DFT results

When a 2D sheet of GeSb2Se2Te2 [#160] (2 layers) is calculated with MS2 (remark: doubtful), the E_vac − E_F is 4.05 eV. When a Si atom occupying a Sb lattice site (3-fold site) in a sheet of Bi2Sb2SeTe2S3 (25% Si) is calculated with DFT (PBE), the E_vac − E_CBM is 4.91 eV. When a neutral N vacancy (next to 1 Al, 1 In and 3 Mg) in MgAlInTiN4 [P3m1] (32-atom cell) is calculated with DFT (PBEsol) (remark: doubtful), the total spin moment per cell is 0.109 Bohr magnetons and the max. atomic spin moment m_s is 0.023 Bohr magnetons. When the (001) facet of Al4GeO8 [#12] (7.6 Å film) is calculated with DFT (LDA), the E_vac − E_CBM is 5.02 eV. When the (110) facet of face-centered cubic cobalt (13.7 Å film) is calculated with DFT (PBE), the total density of states (TDOS) at E_F is 1.166 states/eV per atom, the spin polarisation in the vicinity of the Fermi level is -72.73 % and the max. atomic spin moment m_s is 1.928 Bohr magnetons. When Si2CGe [Cm] is calculated with PET-MAD-S 1.6 (machine-learned potential), the atomic volume is 14.8 Å^3/atom. We ran DFT (PBE) on a Ti atom occupying a Ca lattice site (8-fold site) in MgSrCa2Si2 [#14] (1 in 8) and found that its substitution energy E_sub is 1.37 eV. When a neutral N vacancy (next to 1 Ge and 2 Si) in GeSi5N8 [I-4] (28-atom cell, from the pure elements) is calculated with MACE-MPA-0 (machine-learned potential), the E_f is 3.29 eV.